Computed values

At the PET-OMAD-S (machine-learned potential) level, the Ta-W compound Ta3W5 (Im-3m) shows a bulk modulus of 250 GPa. At the PET-OMAD-S (machine-learned potential) level, CaMg2ZnBi2N6 (P1) shows a bulk modulus of 104 GPa. According to DFT (PBEsol), Hg4Mg2STe5 (P3m1) has a bulk modulus of 41 GPa. At the rVV10 level, V4Se3S5 (Cm) shows a bulk modulus of 40 GPa. According to DFT (PBEsol), Mg2BiS (R-3m) has a bulk modulus of 56 GPa. At the HISS level, the gallium bismuth oxide GaBiO4 (Cmmm) shows a bulk modulus of 213 GPa. According to DFT (r2SCAN), the W-Ir-Ru compound W2IrRu (Cmmm) has a bulk modulus of 343 GPa. According to MACE-MPA-0 (machine-learned potential), pyrochlore Lu2Zr2O7 (Fd-3m) has a bulk modulus of 166 GPa. At the DFT (PBEsol) level, the Rh-Ir compound RhIr7 (Fm-3m) shows a bulk modulus of 377 GPa. At the PET-OMAD-S (machine-learned potential) level, ordered Ga0.5Al0.5P (P3m1) shows a bulk modulus of 80 GPa. According to DFT (PBEsol), the zinc cobalt germanide ZnCo3Ge2 (P6/mmm) has a bulk modulus of 168 GPa. At the DFT (PBEsol) level, MoMgSrRaO6 (F-43m) shows a bulk modulus of 133 GPa.